{"formula": "silver antimony selenide (AgSbSe2)", "sg": "P4/mmm", "xc": "LDA", "theoretical energy band gap [eV]": 0.00, "expt.": "AgSbSe2 (Fm-3m): band gap = 0.58 eV (298 K)"}
{"formula": "TaTiS4", "sg": "P-6m2", "xc": "revPBE", "theoretical energy band gap [eV]": 0.00}
{"formula": "ReTiTe4", "sg": "P-6m2", "case": "under 3 GPa", "xc": "rVV10", "theoretical energy band gap [eV]": 0.00}
{"formula": "RuWS4", "sg": "P21/c", "case": "under 5 GPa", "xc": "r2SCAN", "theoretical energy band gap [eV]": 0.00}